The H_{i}–C_{O} pair in hafnium(IV) oxide (HfO2) [Pca2_1] (ground-state structure at each charge state q) was studied in DD-r2SCAN (remark: its two charges lie on unlike sites or axes; not checked against measurements), where its E(-/+) - E_VBM equals 3.33 eV, its pressure coefficient of ε(+1/-1) − EV equals 4 meV/GPa and its d[EC − ε(+1/-1)]/dP equals 8 meV/GPa.

Within HSE06, the Mg_{Ga} defect in monoclinic gallium sesquioxide (ground-state structure at each charge state q) (remark: not checked against measurements) is found to have an E(0/+) - E_VBM of 0.41 eV, a pressure coefficient of ε(+1/0) − EV of -11 meV/GPa and a d[EC − ε(+1/0)]/dP of 57 meV/GPa.

Within DD-RSH-CAM, the Cu_{Zr} defect in ferroelectric orthorhombic zirconium(IV) oxide (remark: less sure for a partly filled d or f shell; the carriers may be the host's own; a charge may not be stable; this method missed its lab check) is found to have an E(3+/4+) - E_VBM of 1.13 eV and an E_CBM - E(3+/4+) of 5.34 eV.

Within r2SCAN+rVV10, an adatom of Se on free-standing monolayer 2H-MoS2 (remark: such values missed their lab check) is found to have an E(0/+) - E_VBM of -0.31 eV, an E_CBM - E(0/+) of 2.08 eV and an ε(+1/0) vs. vacuum of -6.47 eV.

Within HISS, S on Si's site in diamond cubic Si [Fd-3m] (net spin 1 μB at charge +1 and 0 μB at charge 0) (remark: this method missed its lab check) is found to have an E(0/+) - E_VBM of 1.19 eV and an E_CBM - E(0/+) of 0.22 eV. Experimentally, Si (Fd-3m) has a defect level below the conduction band of 0.3 eV (single crystal, for S, S0 level (neutral sulfur), donor, thermal emission activation energy, DLTS Arrhenius plot) and a defect level below the conduction band of 0.6116 eV (for S, donor, singly ionized S, optical).

Within DD-r2SCAN, the As_{N} defect in β-trisilicon tetranitride (nitrogen site having 3 silicon neighbours, mean distance 1.74 Å, excess of spin-up over spin-down worth 1 μB at charge -1 and 0 μB at charge -2, charge -1 relaxed to a metastable form) (remark: one charge is never the lowest (negative U)) is found to have an E(2-/-) - E_VBM of 4.28 eV and an E_CBM - E(2-/-) of 2.67 eV.

Within rev-vdW-DF2, a vacancy of W in free-standing monolayer WSe2 (2H) under 2% biaxial compression (remark: such values missed their lab check) is found to have an E(0/+) - E_VBM of -0.07 eV, an E_CBM - E(0/+) of 1.62 eV, an ε(+1/0) vs. vacuum of -5.31 eV, an E(-/0) - E_VBM of 1.05 eV, an E_CBM - E(-/0) of 0.50 eV and an ε(0/-1) vs. vacuum of -4.19 eV.

Within HSE06, Mg on C's site in 3C-SiC [F-43m] is found to have an E(3+/4+) - E_VBM of 0.75 eV, an E_CBM - E(3+/4+) of 1.47 eV, an E(0/+) - E_VBM of 1.83 eV and an E_CBM - E(0/+) of 0.40 eV.